When Zn2SSe in I-42d (+0.5% biaxial strain in the (110) plane) is calculated with r²SCAN+D4, the cell volume per atom is 21.0 Å3/atom.